r2SCAN+rVV10 gives Ca2PCl in R-3m, No. 166 an average volume per atom of 25.0 Å³/atom.
DFT (PBE) predicts that the F–Si(CH2)–O–Si–H dimer (ε = +2%) has a steric and strain contribution to the energy of 0.91 eV per dimer.